{"formula": "LaMg₂NbN₄", "sg": "Pmn2₁", "case": "W at the Nb position (WNb)", "xc": "r2SCAN with HSE06 band edges", "remark": "further charges may be stable", "unpaired electrons (charge +1)": 0.00, "unpaired electrons (charge 0)": 1}
{"formula": "Sc₂Mo₃O₁₂", "sg": "Pbcn", "case": "Tb at the Sc position (TbSc), at the allowed chemical potentials that minimize its formation energy", "xc": "r2SCAN with HSE06 band edges", "remark": "further charges may be stable", "formation energy with Fermi level at valence band top (charge 0) [eV]": 0.20}
{"formula": "chalcopyrite CuAlSe2", "sg": "I-42d", "case": "(101) surface, ending in Se over Al, Se and Al, from the bulk band edges", "xc": "DFT-r2SCAN", "electron affinity [eV]": 3.9}
{"formula": "cubic Y₂O₃", "sg": "Ia3̄", "case": "Hf at the Y position neighboring a vacant Y site (HfY–VY)", "xc": "DFT-r2SCAN", "remark": "the host may rearrange around Hf_Y–v_Y(+1)", "transition level above valence band (+1/-2) [eV]": 0.74}
{"formula": "IrP3O9", "sg": "P-1", "case": "(010) surface, ending in half a plane of O over half a plane of Ir, half a plane of O and O", "xc": "DFT-r2SCAN", "work function [eV]": 7.9}
{"formula": "In3SbS6", "sg": "P21/m", "case": "(001) surface, ending in S over In, S and In, from the bulk band edges", "xc": "r2SCAN+rVV10", "ionization energy [eV]": 6.5}
{"formula": "Fe2AlGe", "sg": "P4/mmm", "case": "(001) surface, ending in half a plane of AlGe over 2 Fe", "xc": "DFT-r2SCAN", "outer atoms move out from slab middle (Al) [Å]": -0.19, "outer atoms move out from slab middle (Ge) [Å]": -0.03}
{"formula": "C₆H₈ClCuN₂(100) surface", "sg": "C2/c", "case": "H₂Cl-terminated, with 2 C beneath", "xc": "r2SCAN+rVV10", "surface energy [J/m2]": 0.2}